Calculated properties

Task: estimate the DFT (LDA) result for BeCd3Se2Te2 (Cmm2).
Answer: mean atomic volume 26.9 Å3/atom

Task: estimate the DFT-PBEsol result for Ga2N (P63mc).
Answer: mean atomic volume 12.4 Å3/atom

Q: What does DFT-r2SCAN give for PbS2 (I4/mcm) (+1.2% uniaxial strain along [100])?
A: The mean atomic volume is 23.9 Å3/atom.

Task: estimate the DFT (LDA) result for Br2ILi (P63/mmc).
Answer: mean atomic volume 28.6 Å3/atom

Q: What does DFT-r2SCAN give for B20 GeRu (P213)?
A: The mean atomic volume is 14.3 Å3/atom.

Q: What does optB88-vdW give for C4HfNbW2 (Cmmm)?
A: The mean atomic volume is 11.1 Å3/atom.

Task: estimate the DFT-HSE06 result for NaLiSrSiO4 (I-4).
Answer: mean atomic volume 12.0 Å3/atom

Q: What does DFT-PBEsol give for BaGa3Pt (I4mm)?
A: The mean atomic volume is 21.3 Å3/atom.